DFT results

According to DFT-r2SCAN, GaTi$_{4}$C$_{2}$Se in P-6m2 has a formation energy of -1.05 eV per atom.
According to TM, Sn4Bi2P in R-3m (remark: doubtful: it includes the strain energy of another functional's geometry) has a formation energy of 0.01 eV per atom.
According to SevenNet-0 (machine-learned potential), Zn$_{2}$Hg$_{2}$MgTe$_{5}$ in Imm2 has a formation energy of -0.44 eV per atom.
According to DFT-r2SCAN, CuAg3Cd2Si2Te8 in C2 has a formation energy of -0.22 eV per atom.
According to DFT-r2SCAN, a nanosheet of ReWSe$_{2}$S$_{2}$ has a formation energy of -0.48 eV per atom.
According to DFT-r2SCAN, Hg$_{3}$BeTe$_{4}$ in I-42m has a formation energy of -0.24 eV per atom.
At the DFT-r2SCAN level, ZnCdSn2As4 in P1 shows a formation energy of -0.23 eV per atom.
At the DFT-PBEsol level, Ti$_{2}$HfSb in Cmcm shows a formation energy of -0.45 eV per atom.
According to rVV10, RhFeSe$_{2}$ in P-4m2 has a formation energy of -0.18 eV per atom.
According to vdW-DF, Ag$_{2}$RhMg$_{6}$ in P-3m1 (remark: doubtful: it includes the strain energy of another functional's geometry) has a formation energy of -0.22 eV per atom.
According to r2SCAN+D3(BJ)-ATM, SnAu$_{2}$BaSb in I-4m2 has a formation energy of -0.60 eV per atom.
At the DFT-r2SCAN level, Nb2WSi6 in C222 shows a formation energy of -0.44 eV per atom.
At the OFR2 level, OsRb$_{2}$O$_{4}$ in I-42m shows a formation energy of -1.34 eV per atom.
At the DFT-PBEsol level, ZnCdHg3STe4 in Cm shows a formation energy of -0.24 eV per atom.
According to DFT-r2SCAN, ScTlGeBr₆ in P312 has a formation energy of -1.41 eV per atom.
At the DFT-PBEsol level, In$_{4}$Si in P-1 shows a formation energy of 0.15 eV per atom.
According to DFT-r2SCAN, Mg3Si2 in P4/mbm has a formation energy of -0.05 eV per atom.
At the r2SCAN+D4+SOC level, CdLi$_{2}$Ag$_{2}$Au$_{4}$ in C2/m (remark: doubtful: it includes the strain energy of another functional's geometry) shows a formation energy of -0.29 eV per atom.
According to r2SCAN+D3(BJ)-ATM+SOC, Zn$_{2}$CdMg$_{2}$Te$_{5}$ in I-4m2 (remark: doubtful: it includes the strain energy of another functional's geometry) has a formation energy of -0.71 eV per atom.
At the DFT (LDA) level, Ga$_{2}$Cu$_{3}$Pd$_{4}$ in P-3m1 (remark: doubtful: it includes the strain energy of another functional's geometry) shows a formation energy of -0.39 eV per atom.
According to DFT-HSE06, Ce$_{2}$N$_{2}$Se in P-3m1 has a formation energy of -1.92 eV per atom.
According to MACE-MPA-0 (machine-learned potential), InAl$_{2}$Fe$_{3}$Co$_{6}$ in Immm has a formation energy of -0.20 eV per atom.
At the DFT-PBEsol level, Ga$_{2}$InN$_{2}$As in Imm2 shows a formation energy of -0.11 eV per atom.
According to DFT-HSE06, Hf2SnSiO8 in Imm2 (remark: doubtful: it includes the strain energy of another functional's geometry) has a formation energy of -2.87 eV per atom.
According to DFT-HSE06, Cu$_{4}$Zr$_{6}$ScY in I4mm has a formation energy of -0.09 eV per atom.
According to DFT-PBEsol, Cs4RbCuSb2 in R-3m has a formation energy of -0.34 eV per atom.
According to r2SCAN+D3(BJ), ordered Zr$_{0.5}$Ti$_{0.5}$Te$_{3}$ in P-1 has a formation energy of -0.70 eV per atom.
At the DFT-PBEsol level, UBaTe$_{4}$ in C2/m shows a formation energy of -0.89 eV per atom.
According to DFT-HSE06, Rh$_{4}$Sc in I4/m (remark: doubtful: it includes the strain energy of another functional's geometry) has a formation energy of -0.53 eV per atom.
At the SevenNet-l3i5 (machine-learned potential) level, Al$_{2}$Ti$_{6}$O in P-3m1 shows a formation energy of -0.95 eV per atom.
According to DFT-HSE06, Hf$_{3}$B$_{2}$ in P4/mbm has a formation energy of -0.44 eV per atom.
At the DFT (LDA) level, MoCa$_{2}$O$_{5}$ in C2 (remark: doubtful: it includes the strain energy of another functional's geometry) shows a formation energy of -2.96 eV per atom.